formula, space group, case, method, remark, result
MnNiZn6, No. 139, -, r²SCAN+rVV10, -, electronic DOS in a window of about ±0.4 eV centered on the Fermi energy 0.336 states/eV per atom; max. atomic spin moment ms 3.378 Bohr magnetons
Cu2Nb, No. 71, -, revTPSS, doubtful: it includes the strain energy of another functional's geometry, ΔEf 0.15 eV/atom
FeSbO4, I41md, -, PET-OMat-S (machine-learned potential), -, Voigt–Reuss–Hill shear modulus 67.84 GPa; Young's modulus (Voigt–Reuss–Hill average) 180.3 GPa; elastic modulus C11 361.9 GPa; elastic modulus C12 6.30 GPa; elastic modulus C13 124.9 GPa; elastic modulus C33 369.8 GPa
Fe3MnPdPt, No. 25, -, PET-OMat-S (machine-learned potential), without LO-TO splitting, highest optical phonon frequency at Γ 252 1/cm
Cl6CoNi, No. 162, [0001] axis strained uniaxially by +1%, rev-vdW-DF2, "doubtful: the average over energy may be far from the value at the Fermi level itself, and can even change the other way", electronic DOS in a window of about ±0.2 eV centered on the Fermi energy 0.492 states/eV per atom
ITe2, No. 12, -, r²SCAN+D3(BJ), -, electron effective mass m* 0.28 m_0
BeLi2SiTe4, No. 1, -, DFT-PBEsol, -, electron effective mass m* 0.50 m_0
FeMnNi4Pt2, No. 25, ε_biax = +0.8% in the (001) plane, DFT-r2SCAN, -, net magnetic moment μ 1.32 μB/atom
Hg2PbTe3, No. 164, -, MACE-MPA-0 (machine-learned potential), without LO-TO splitting, highest optical phonon frequency at Γ 84 1/cm
AuGaHf, No. 189, with the lattice vectors of HfRhGa, DFT-r2SCAN, -, average nearest-neighbor distance 2.662 angstrom; average nearest-neighbor distance at the 9-coordinate Au site 2.716 angstrom
NbSi2Zr2, No. 127, -, DFT-PBEsol, -, average volume per atom 17.3 Å3/atom
In12Mn, No. 204, under 2 GPa pressure, DFT-r2SCAN, -, cell length a 8.551 angstrom; crystal density 7.609 g/cm3; average nearest-neighbor distance 3.083 angstrom; min. In–1NN distance 3.083 angstrom; d_max from In to its first coordination shell 3.267 angstrom; relative change in volume ΔV/V0 -4.144 %
MnN2W, No. 194, -, DFT-HSE06, doubtful, electron spin polarization in an energy window around EF 8.87 %
rhombohedral CdO4U, -, -, optB88-vdW, -, mh* (harmonic average over directions) 1.423 m_0
FeCo3B2, Fmm2, -, DFT-r2SCAN, -, electronic DOS in a window of about ±0.2 eV centered on the Fermi energy 0.431 states/eV per atom; electron spin polarization in an energy window around EF -49.86 %; max. atomic spin moment ms 2.694 Bohr magnetons
CuAgGeS3, Cm, -0.75% biaxial strain in the (001) plane, SevenNet-l3i5 (machine-learned potential), -, strain energy per atom 0.495 meV per atom; average of the two in-plane principal stresses (tension taken as positive) -0.513 GPa
GaN2Ni4Zn, No. 187, -, MS0, -, electronic DOS in a window of about ±0.2 eV centered on the Fermi energy 0.595 states/eV per atom
Cl4Hf2OTe3, No. 8, -, HSE06+D3, -, average nearest-neighbor distance at the 3-coordinate O site 2.250 angstrom
GePb4S2Se3, No. 166, with the lattice vectors of Pb4SnS2Se3, DFT-HSE06, -, computed Eg 0.80 eV
FeCoSi, Pnma, "+2.4% biaxial strain in the (010) plane, other dimensions held", DFT-HSE06, -, computed Eg 0.00 eV
CaF6Pb, No. 148, -, rev-vdW-DF2, doubtful, mh* (harmonic average over directions) 8.920 m_0
FeInO6Zn3, No. 160, -, DFT (LDA), -, net magnetic moment μ 0.24 μB/atom
Hg2MgTe3, No. 9, -, DFT-HSE06, -, computed Eg 1.01 eV
Pb7Se6Te, No. 12, -, mTASK, -, computed Eg 1.50 eV